{"formula": "O2Sc4SeSn", "sg": "P-6m2", "xc": "HISS", "electronic density of states near the Fermi level (within about 0.2 eV) [states/eV per atom]": 0.313}
{"formula": "NiY2Zn", "sg": "Amm2", "xc": "GGA-PBEsol", "electronic density of states near the Fermi level (within about 0.2 eV) [states/eV per atom]": 0.883, "mean Fermi velocity ⟨vF⟩ [10⁵ m/s]": 2.726, "polycrystalline shear modulus in the Voigt-Reuss-Hill approximation [GPa]": 17.40, "isotropic Young's modulus in the Voigt–Reuss–Hill (VRH) scheme [GPa]": 48.28, "Poisson's ratio (Voigt–Reuss–Hill average)": 0.387, "longitudinal wave velocity of the polycrystalline aggregate [km s⁻¹]": 3.975}
{"formula": "CrO", "sg": "P42/mmc", "xc": "OFR2", "remark": "not the ground state", "electronic density of states near the Fermi level (within about 0.2 eV) [states/eV per atom]": 0.449, "mean Fermi velocity ⟨vF⟩ [10⁵ m/s]": 3.214, "DOS spin polarization near EF [%]": 38.97, "largest local magnetic moment (spin contribution) [μB]": 3.028}
{"formula": "CGe3Pb2Sn2", "sg": "Pmm2", "xc": "AM05", "electronic density of states near the Fermi level (within about 0.2 eV) [states/eV per atom]": 0.202}
{"formula": "γ'-CMo", "case": "at a pressure of 8 GPa", "xc": "GGA-PBEsol", "electronic density of states near the Fermi level (within about 0.2 eV) [states/eV per atom]": 0.340}
{"formula": "Al2InP3", "sg": "Immm", "case": "constrained to the GaAl2P3 lattice", "xc": "HSE06 hybrid DFT", "electronic density of states near the Fermi level (within about 0.2 eV) [states/eV per atom]": 0.305}
{"formula": "ScW2B4", "sg": "Immm", "xc": "HSE06 hybrid DFT", "electronic density of states near the Fermi level (within about 0.2 eV) [states/eV per atom]": 0.150}
{"formula": "BFe", "sg": "P-6m2", "case": "under biaxial strain of +2.25% in the (11-20) plane", "xc": "GGA-PBEsol", "electronic density of states near the Fermi level (within about 0.2 eV) [states/eV per atom]": 0.498, "mean Fermi velocity ⟨vF⟩ [10⁵ m/s]": 3.282, "total energy per atom referenced to zero strain [meV atom⁻¹]": 15.23, "mean in-plane stress (negative in compression) [GPa]": 13.31}
{"formula": "Ge2IrSr", "sg": "R-3m", "xc": "BEEF-vdW", "electronic density of states near the Fermi level (within about 0.2 eV) [states/eV per atom]": 0.620, "mean Fermi velocity ⟨vF⟩ [10⁵ m/s]": 3.981}
{"formula": "MoSSe3Ti", "sg": "P3m1", "xc": "r2SCAN meta-GGA", "electronic density of states near the Fermi level (within about 0.2 eV) [states/eV per atom]": 0.292}
{"formula": "Cu5Sn2", "sg": "P4/mmm", "xc": "r2SCAN meta-GGA", "electronic density of states near the Fermi level (within about 0.2 eV) [states/eV per atom]": 0.297}
{"formula": "MnCuZn6", "sg": "P4/mmm", "case": "+2% biaxial strain in the (001) plane", "xc": "WC", "electronic density of states near the Fermi level (within about 0.2 eV) [states/eV per atom]": 0.312, "largest local magnetic moment (spin contribution) [μB]": 3.203}
{"formula": "AlInScZr", "sg": "I4/mmm", "xc": "HSE06 hybrid DFT", "electronic density of states near the Fermi level (within about 0.2 eV) [states/eV per atom]": 0.540}
{"formula": "MoPdZr2", "sg": "P4/mmm", "xc": "WC", "electronic density of states near the Fermi level (within about 0.2 eV) [states/eV per atom]": 0.674, "mean Fermi velocity ⟨vF⟩ [10⁵ m/s]": 3.758}
{"formula": "2H-NbS2", "case": "sheared by +4.5% between the [1-100] and [0001] axes", "xc": "MS1", "electronic density of states near the Fermi level (within about 0.2 eV) [states/eV per atom]": 0.886}
{"formula": "Cu4Si", "sg": "I4/m", "case": "[001] axis strained uniaxially by +0.75%", "xc": "optB88-vdW", "electronic density of states near the Fermi level (within about 0.2 eV) [states/eV per atom]": 0.266, "total energy per atom referenced to zero strain [meV atom⁻¹]": 0.199, "axial stress under uniaxial loading (tensile positive) [GPa]": 0.748}